rock-salt gallium nitride (Fm-3m, cubic) by G0W0 with spin-orbit coupling -> theoretical band gap 1.94 eV; vs measured: GaN (wurtzite, P63mc): band gap = 3.5 eV (300 K)
tetragonal Mn-Al compound Mn₃Al₄ (I4/mmm, tetragonal), spin-unpolarized by DFT-r2SCAN -> formation energy -0.03 eV per atom
tetragonal bismuth oxytelluride (I4/mmm, tetragonal), Sb replacing Te by r²SCAN, against HSE06's band edges -> defect's donor level, below the conduction-band bottom 0.18 eV, defect's acceptor level, above the valence-band top 0.12 eV, defect's deepest level, from the nearer band edge 0.12 eV
hexagonal Pr-Ag-Sn compound PrAgSn (P6₃mc, hexagonal) by DFT-r2SCAN (remark: 4f moments left out) -> magnetic moment 0.00 μB per atom
Ag2CdSiSe4 (I-42m) by DD-r²SCANH with spin-orbit coupling -> theoretical band gap 1.61 eV
Cu3Ga3Te4Se2 (C2) by DFT-r2SCAN -> volume 25.4 Å³ per atom
TbMg4O(BO3)3 (Cm) by PBE0 (remark: 4f moments left out) -> magnetic moment 0.00 μB per atom
HfTaC (Pnma), interstitial S by DFT-r2SCAN -> binding energy of one added S atom 0.71 eV, volume that one added S atom takes up 12.5 Å³, change of the cell's net moment with one S atom added 0.00 μB